DFT results

formula	case	method	remark	result
pyrrole adsorbed on amorphous SiO2 with 2.1 OSiMe3 and 2.1 OH per nm²	molecular adsorbate, areal density 0.69 nm⁻²	r2SCAN+rVV10	distant slab atoms move, so it may depend on the cell's size; one small patch, and a learned potential made the glass; the surface is metastable, as it has a lower form	shortest H-bond distance r(H···O), adsorbate N-H donor 1.97 angstrom; largest adsorption-induced change in N-H bond length 0.010 angstrom
NH3 on β-Si3N4(0001) with surface coverages of 6.0 OH/nm² and 6.0 NH/nm²	molecular adsorbate, areal density 0.67 nm⁻²	r2SCAN+rVV10	the surface is metastable, as it has a lower form	d_min(H···N) for O-H···N hydrogen bonds donated by the surface 1.65 angstrom; largest adsorption-induced change in N-H bond length 0.003 angstrom